Calculated properties

At the r²SCAN on HSE06 geometries level, an oxygen vacancy defect paired with a nitrogen substitutional on oxygen in rutile O$_2$Sn [P4$_2$/mnm] (charge +2, spin 1/2, about C2v symmetry, nucleus: Sn with 5 O at 2.03 to 2.06 Å and 1 N at 2.25 Å, 2.25 Å from the atom with the most spin) (remark: the isotropic part lacks core polarization) shows an isotropic ¹¹⁹Sn hyperfine coupling constant A$_{iso}$ of 137 MHz and an anisotropic part (A∥ − a)/2 of the ¹¹⁹Sn hyperfine interaction of 6.58 MHz.